Simulation summary

| crystal | case | theory | remark | segregation energy from the seventh atomic layer to the top atomic layer, negative if favourable [eV] | segregation energy from the seventh atomic layer to the fifth atomic layer, negative if favourable [eV] |
|---|---|---|---|---|---|
| clean GaAs(001)-(2×4)β2 | neutral Se atom on As's site, 2.55 nm² cell | r²SCAN+rVV10 | this method missed its lab check; the reference has a trapped carrier, so it depends on that one's depth | -0.57 | -0.21 |